| Formula | Symmetry | System | Functional | Remark | E_form [eV] |
|---|---|---|---|---|---|
| Ti2SiGe | P-6m2 | neutral point defect V(Ge), pure-element reservoirs, 36-atom supercell | r²SCAN | doubtful: it includes the strain energy of another functional's geometry | 2.65 |
| ScIn3O6 | R3 | neutral point defect V(In) (site 3 of 3), pure-element reservoirs, 30-atom supercell | GGA-PBE | - | 8.00 |
| MgZn4O5 | R3m | neutral Zn vacancy (site 1 of 4), 30-atom cell, from the pure elements | GGA-PBEsol | - | 5.52 |
| Zr2TaNbN4 | P-6m2 | neutral point defect C(i), pure-element reservoirs, 32-atom supercell | GGA-PBE | - | 4.75 |
| Ge3C | P63mc | neutral point defect Ge(C), 32-atom simulation cell, C-rich chemical potentials | r²SCAN | - | -2.23 |
| InGa3N4 | Amm2 | neutral N vacancy (next to 3 Ga and 1 In), under -0.5% of biaxial strain in the (010) plane ({110} on the underlying cubic axes), 32-atom cell, from the pure elements | GGA-PBE | - | 2.29 |
| GeSiC2 | P-4m2 | neutral point defect Ge(Si), pure-element reservoirs, 32-atom supercell | revTPSS | doubtful: it includes the strain energy of another functional's geometry | 1.19 |
| WMoS3Se | P3m1 | neutral Se-on-Mo antisite, 24-atom cell, from the pure elements | PBE+D3(BJ) | - | 5.88 |
| CaB3C3 | R3m | neutral point defect H(i), pure-element reservoirs, 28-atom supercell | r²SCAN | - | 1.40 |
| vacancy-ordered double perovskite Rb2PtCl6 | - | neutral point defect V(Rb), pure-element reservoirs, 36-atom supercell | GGA-PBEsol | - | 5.27 |
| GeSiO4 | P21/c | neutral point defect Si(Ge), pure-element reservoirs, 36-atom supercell | AM05 | doubtful: it includes the strain energy of another functional's geometry | -3.09 |
| Li6O2ClBr | P4/mmm | neutral Br-on-Cl antisite, 40-atom cell, from the pure elements | PET-OMat-S (machine-learned potential) | - | 0.70 |